{"formula": "β-trisilicon tetranitride", "case": "Re at the Si position, overall spin moment 0 μB when the defect charge is -1, 1 μB when it is -2, metastable arrangement when it is -1", "xc": "DFT (r2SCAN)", "remark": "one charge is never the lowest (negative U); such values missed their lab check", "energy released on relaxing charge state -1 from the equilibrium geometry of charge state -2 to its own [eV]": 0.85, "Huang–Rhys factor S for relaxation in charge state -1 from the geometry of charge state -2": 22, "1D effective phonon energy ħΩ, charge -1, -1/-2 CCD [meV]": 32, "energy released on relaxing charge state -2 from the equilibrium geometry of charge state -1 to its own [eV]": 0.83, "Huang–Rhys factor S for relaxation in charge state -2 from the geometry of charge state -1": 22, "1D effective phonon energy ħΩ, charge -2, -1/-2 CCD [meV]": 30}
{"formula": "wurtzite gallium mononitride", "sg": "P63mc", "case": "N on the Ga site, N↑ − N↓ equivalent to 1 μB at q = -1 and 2 μB at q = -2", "xc": "DFT (r2SCAN)", "remark": "the spin is unsure; such values missed their lab check", "energy released on relaxing charge state -1 from the equilibrium geometry of charge state -2 to its own [eV]": 0.59, "Huang–Rhys factor S for relaxation in charge state -1 from the geometry of charge state -2": 12, "1D effective phonon energy ħΩ, charge -1, -1/-2 CCD [meV]": 44, "energy released on relaxing charge state -2 from the equilibrium geometry of charge state -1 to its own [eV]": 0.72, "Huang–Rhys factor S for relaxation in charge state -2 from the geometry of charge state -1": 13, "1D effective phonon energy ħΩ, charge -2, -1/-2 CCD [meV]": 49}